{"formula": "bare Cu(111)", "case": "ordered monolayer of the thiol C11H24S (R-SH → RS* + ½ H2, R = undecyl), 4.55 molecules per nm², 1 per cell", "xc": "r2SCAN+rVV10 on rev-vdW-DF2 geometries", "remark": "this kind of calculation missed its lab check; without the metal adatoms that real thiolates bind; such changes were mostly too negative", "change in work function on coating [eV]": -1.18}
{"formula": "bare (-111)-oriented monoclinic HfO2 surface", "case": "ordered monolayer of the thiol C6H5F9S (R-SH → RS* + H*, R = 1H,1H,2H,2H-perfluorohexyl, H* on a surface anion), 3.44 molecules per square nanometre, with 3 in the computational cell", "xc": "rev-vdW-DF2", "remark": "this kind of calculation missed its lab check; such changes were mostly too negative; protons moved, so the layer isn't quite the equation's product", "change in work function on coating (the step in the vacuum level, with no band bending) [eV]": 0.14}
{"formula": "bare α-Al2O3(0001)", "case": "ordered monolayer of the phosphonic acid C10H6F17O3P (R-PO(OH)2 → RPO3H* + H*, R = 1H,1H,2H,2H-perfluorodecyl, H* on a surface anion), 2.04 molecules per nm², 2 per cell", "xc": "BEEF-vdW on rev-vdW-DF2 geometries", "remark": "this kind of calculation missed its lab check; such changes were mostly too negative; protons moved, so the layer isn't quite the equation's product; includes a rearrangement of the surface", "change in work function on coating (the step in the vacuum level, with no band bending) [eV]": 0.27}
{"formula": "bare Ru(0001)", "case": "ordered monolayer of the carboxylic acid C12H24O2 (R-COOH → RCOO* + ½ H2, R = undecyl), 5.29 molecules per nm², 1 per cell", "xc": "r2SCAN+rVV10 on rev-vdW-DF2 geometries", "remark": "this kind of calculation missed its lab check; such changes were mostly too negative", "change in work function on coating [eV]": -1.82}